Computed values

HSE06 predicts that GaSi₄Te (R3m, rhombohedral) has a calculated smallest direct band-gap energy Eg,dir of 1.71 eV.

HSEsol predicts that AgI₁₂K₅Pb₃ (P1, triclinic) has a calculated band gap of 3.48 eV.

r2SCAN gives Be₃I₁₂Rh₂ (P622, hexagonal) a formation enthalpy of -0.47 eV/atom.

r2SCAN+U gives Ni7Sc2O10 (P-1) a formation enthalpy of -1.89 eV/atom.

r2SCAN gives Ca₅ClIIr₂ (R3m, rhombohedral) a shear modulus μ of 13 GPa and a modulus of elasticity in tension of 34 GPa.

r2SCAN predicts that a hydrogen interstitial defect (Hᵢ) in yttrium orthoscandate (YScO₃) (Pnma, orthorhombic) has a binding energy of a single interstitial H atom of -2.96 eV, a ΔV_rel(H_i) of 2.8 Å3 and a change in the cell's net magnetic moment due to a single hydrogen interstitial of 1 μ_B.

r2SCAN gives the (110) surface of Ho3Ga8 (Immm) a work function Φ of 4.03 eV.

r2SCAN gives Ba₆Cu₆La₃O₂₅Ta₃ (Pmm2, orthorhombic) (remark: the crystal is unstable) a reaction energy for O₂ evolution of 0.32 eV per molecule.

r2SCAN predicts that CaLaLuHfO6 (Pc) has a density of 7.62 g/cm^3, a decomposition energy (negative if stable) of 11 meV atom⁻¹ and a cohesive energy (E_coh) of 7.09 eV/atom.

r2SCAN predicts that Dy₂O₇Pt₂ pyrochlore has a density of 10.42 g/cm^3 and a decomposition energy (negative if stable) of -150 meV atom⁻¹.

G₀W₀@r2SCAN (with r2SCAN's spin-orbit coupling added) gives ZnInAsTe (Pmn21) a calculated Eg^dir (G0W0+SOC) of 1.15 eV and a calculated difference between the direct and fundamental band gaps (G0W0+SOC) of 0.00 eV.

r2SCAN predicts that SrCa2SnTe4 (Pmm2) has a net spin moment of 0.00 μB/atom.

r2SCAN predicts that the (001) surface of MgNiPt4Zn4 (P-1) (slab: large) has an energy of hydrogen adsorption with the regularized-restored SCAN (r²SCAN) functional of -0.61 eV, an energy of sulfur adsorption with the regularized-restored SCAN (r²SCAN) functional of -1.29 eV and an E_ads(H) − E_ads(S) (r2SCAN) of 0.68 eV.

r2SCAN+rVV10 predicts that the (131) surface of Ac₃AgS₂ (Cmcm, orthorhombic) has a surface energy γ of 0.90 J m⁻².

r2SCAN gives HfN₄RbTi₂ (P2₁/m, monoclinic) a mean atomic volume of 12.4 Å3/atom.

r2SCAN predicts that the (100) surface of PrAlO3 (I4/mcm) (remark: 4f levels left out) has an IP of 6.59 eV.